| crystal | symmetry | case | functional | remark | result |
|---|---|---|---|---|---|
| MoSi2 | I4/mmm | C11b structure, under a constant hydrostatic pressure of 4 GPa, in shear on (110) along [1-11], other stresses relaxed, stress and strain counted from the hydrostatic state | r2SCAN meta-GGA | - | strain enthalpy (at 21% shear strain) 317.8 meV/atom; strain enthalpy (at 24.5% shear strain) 409.7 meV/atom; strain enthalpy (at 28% shear strain) 502.4 meV/atom; strain enthalpy (at 31.5% shear strain) 590.7 meV/atom |
| low-density a-InGaZnO4 model with ρ = 5.53 g·cm⁻³ | - | O atom (bonded to 2 Ga and 1 Zn; 2.81 Å from the defect) at interstitial H (charge -1; as a hydroxyl; nearest metals Ga at 2.3 Å, Zn at 2.4 Å, Zn at 2.7 Å, Ga at 2.8 Å and In at 2.9 Å) | r2SCAN meta-GGA | such values missed their lab check; a learned potential made the glass; metals trap two of the electrons, and in HSE06 such forms are almost never as stable as charge +1 | quadrupole coupling C_Q of ¹⁷O 5.27 MHz; field-gradient asymmetry η 0.29 |
| a-Si:H with 10 at.% H (H12Si108 model) | - | reaction Si-H + H2 → Si-H + H2 of one molecule with one Si-H bond, at a 1.5 Å bond chosen as representative, where the Si under attack has one H neighbor at 1.50 Å and three Si at 2.38, 2.39 and 2.41 Å, and the leaving H is bound to 1 Si | r2SCAN+rVV10 | barely checked against measurements; a learned potential made the glass; other bonds change too; probably about 0.2 eV too low, to judge by coupled cluster on molecules | activation barrier (from the molecule's lowest state beside the bond) 2.33 eV |
| TiI4* + SiH3* → TiI3* + SiH3I* on Ti5Si3(0001) (Si/Ti termination) | - | - | rev-vdW-DF2 | the program warned about an electronic state | Ti-I distance in the transition state (breaking bond) 4.39 Å; I-Si distance in the transition state (forming bond) 2.61 Å; magnitude of the transition state's imaginary frequency (rigid slab) 31 cm-1; net Bader charge on the adsorbate in the transition state -1.35 e; zero-point correction to the forward barrier 0.00 eV |
| gas-phase ligand-exchange reaction SiCl(CH3)3 + Al(CH3)3 → Si(CH3)4 + Al(CH3)2Cl | - | - | ωB97M-V//ωB97X-D3(BJ) | not checked against measurements | reaction enthalpy at 298 K -59.6 kJ/mol; Gibbs energy of reaction at 100 °C and 1 bar -55.7 kJ/mol; Gibbs energy of reaction at 200 °C and 1 bar -54.9 kJ/mol; Gibbs energy of reaction at 300 °C and 1 bar -54.2 kJ/mol; Gibbs energy of reaction at 400 °C and 1 bar -53.5 kJ/mol |
| ordered Sc0.125Al0.875N | Cm, monoclinic | Mo_Al, ordered alloy, Wyckoff position 2a, coordinated by 4 N at an average distance of 1.91 Å | r2SCAN with HSE06 band edges | less sure for a partly filled d or f shell; the host's gap may be too narrow | transition level above valence band (+2/+1) 2.06 eV; transition level below conduction band (+2/+1) 3.29 eV; transition level above valence band (+1/0) 3.59 eV; transition level below conduction band (+1/0) 1.76 eV; transition level above valence band (0/-1) 4.07 eV; transition level below conduction band (0/-1) 1.28 eV |
| amorphous indium gallium zinc oxide with an atomic ratio of In:Ga:Zn = 2:1:3 | - | O atom (bonded to 1 In and 3 Zn; 2.88 Å from the defect) at an O vacancy (charge +2; the missing O was bonded to 2 In and 1 Zn; nearest metals Zn at 2.1 Å, In at 2.2 Å, In at 2.3 Å, In at 3.3 Å and Zn at 3.5 Å) | r2SCAN meta-GGA | such values missed their lab check; a learned potential made the glass; the sign means little, as η is near 1 | quadrupole coupling C_Q of ¹⁷O 2.38 MHz; field-gradient asymmetry η 0.94 |
| bare Si0.5Ge0.5(100) in the p(2×2) buckled-dimer reconstruction | - | reaction Si2H6 → SiH2(SiH3)* + H*, A = 1.22 nm² per cell | rev-vdW-DF2//r2SCAN+rVV10 | not checked against measurements; one random arrangement of the alloy | reaction energy (from the separated reactants to the adsorbed products) -1.55 eV |
| WHCl5* + H* -> WCl5* + H2* on W (110) | - | - | rev-vdW-DF2 | this method missed its lab check; a pose with a barely broken bond is lower; only an estimate, as no saddle converged | activation barrier from the separately adsorbed reactants 1.59 eV |
| a shorted capacitor of polar (Pca21) Hf0.5Zr0.5O2 (001) between W(110) electrodes | - | 8 cation planes thick, ordered alloy, bcc W strained to fit the film, abrupt single-domain model, polarization counted from cubic fluorite, with 1/2 H added for each outermost cation at its top interface, polarized toward the top interface, planes counted from the interface that the polarization points away from | r2SCAN+rVV10 | not checked against measurements | mean cation Bader charge in cation plane 1 2.45 e; mean cation Bader charge in cation plane 2 2.67 e; mean cation Bader charge in cation plane 3 2.67 e; mean cation Bader charge in cation plane 4 2.67 e; mean cation Bader charge in cation plane 5 2.67 e; mean cation Bader charge in cation plane 6 2.67 e |
| decomposition of surface-bound CH4 to surface-bound CH3 and hydrogen adatom on Mo(110) | - | - | r2SCAN+rVV10//rev-vdW-DF2 | not checked against measurements | reaction energy (each species adsorbed separately) -0.96 eV |
| a-SiO2 slab with 4.1 surface OH per nm² | - | reaction [C3H8Si]H* + RuO4 → [C3H8Si]ORuO2(OH)* at a full inhibitor layer of (dimethylamino)trimethylsilane (bound by SiMe3(NMe2) + H* → SiC3H9* + C2H7N; 2.8 per nm²), less one molecule per cell,, at a gas pressure of 10 Pa, in a 1.45 nm² simulation cell | transition-state theory on optB88-vdW//r2SCAN+rVV10 | not checked against measurements; one patch of a glass that a learned potential made; the slab has a lower form; with estimated vibrations | log10 of the net rate per site in s⁻¹, ignoring competing reactions (150 °C) -9.3; log10 of the net rate per site in s⁻¹, ignoring competing reactions (250 °C) -7.8; log10 of the net rate per site in s⁻¹, ignoring competing reactions (350 °C) -8.2 |
| zinc-blende AlAs | F-43m | Li on Al's site, charge -2 | r2SCAN meta-GGA | - | distance from Li to As (the 4 nearest As) 2.46 Å; stretching force constant between Li and As (the 4 nearest As) 2.9 eV/Å² |
| rhombohedral BaTiO3 | R3m | interstitial As | DD-RSH-CAM | a lower state may be missing; an unsure finite-size correction; this method missed its lab check | transition level above valence band (+5/+3) 1.91 eV; transition level below conduction band (+5/+3) 3.39 eV |
| α-AlF3(01-12) decorated with a single added AlF3 unit | - | reaction Al* + 3 F* + 2 Hhfac(g) → AlF(hfac)2(g) + 2 HF(g) at the added Al atom (originally bonded to 5 F), surface area of 1.92 nm² per cell | ωB97M-V//r2SCAN+rVV10 | r2SCAN+rVV10 missed its lab check on which materials etch | overall reaction energy per atom removed 2.24 eV |
| a-Si3N4 with 4.3 F/nm² and 4.3 NH/nm² | - | reaction RuO4 → RuO4* (in which the surface's N-Si bond parts), A = 1.16 nm² per cell | HSE06-D3(BJ)//r2SCAN+rVV10 | r2SCAN+rVV10 missed its lab check on barriers; its edge-sharing tetrahedra may be unusually reactive; its electronic state is in doubt; one patch of a glass that a learned potential made; the slab has a lower form | activation barrier (from the adsorbed state) 1.42 eV; transition-state energy (relative to the separated reactants) 0.79 eV |